Simulation summary

- CuAl, (110)-oriented film, with a thickness of about 10 Å: r²SCAN work function φ 4.5 eV